Calculated properties

Q: What does GGA-PBEsol give for a (0001)-oriented slab of Cu<sub>2</sub>Al<sub>3</sub> (approximately 10 Å thick, with Sn on the outermost Al sites) (remark: doubtful)?
A: The density of states N(E) averaged over approximately E<sub>F</sub> ± 0.2 eV is 0.213 states/eV per atom.

Q: What does SevenNet-0+D3(BJ) (machine-learned potential) give for a neutral vacant tin site (Va<sub>Sn</sub>) in TiSnSe<sub>4</sub> [P3m1, No. 156] (24-atom supercell, referenced to the pure elements)?
A: The formation energy is 2.4 eV.